{"compound": "monoclinic hafnium oxide", "system": "sulfur–tantalum complex (S(O)–Ta(Hf)), charge -1, spin 1, on the O site with 3 Hf at a mean 2.08 Å, about C1 symmetry, nucleus: S with 1 Ta at 2.33 Å, 3 Hf at 2.37 to 3.07 Å and 1 O at 2.68 Å, part of the defect, 2.33 Å from the atom with the most spin", "method": "r²SCAN on HSE06 geometries", "quadrupole coupling eQVzz/h of ³³S [MHz]": -6.78, "net spin on the atom (in its Voronoi cell) [electrons]": 0.059}
{"compound": "α-cristobalite SiO2(101) with 4.9 single silanols per nm²", "system": "etch step (*O)3SiF + H2O(g) → (*O)2SiF(OH) + *OH (H2O breaking the Si-O back bond; biaxially strained by -4%), 1.50 nm² cell", "method": "rev-vdW-DF2//r²SCAN+rVV10", "remark": "r2SCAN+rVV10 missed its lab check on barriers", "activation barrier (from the adsorbed state) [eV]": 1.72, "transition-state energy (relative to the separated reactants) [eV]": 1.06, "reverse barrier [eV]": 1.37}
{"compound": "beta-gallium oxide", "system": "gallium-site gold (Au(Ga)), octahedral Ga site, neutral, 1e20 defects/cm³", "method": "PBEsol (partly with r²SCAN force constants) + T-matrix and Boltzmann transport", "remark": "the same calculation in r2SCAN missed its lab check; the longest shear waves are probably too slow", "mean phonon-defect scattering rate from the force-constant change alone (1 THz) [ns⁻¹]": 0.29}
{"compound": "the reactant complex of the gas-phase abstraction Ir(acac)(cod) + CH3 → Ir(cyclo[CH2CH2CHCHCH2CHCHCH])(acac) + CH4", "system": "doublet; acac: acetylacetonate, cod: 1,5-cyclooctadiene", "method": "ωB97M-V//ωB97X-D3(BJ)", "remark": "not checked against measurements", "enthalpy at 298 K relative to the separated reactants [kJ/mol]": -75.9}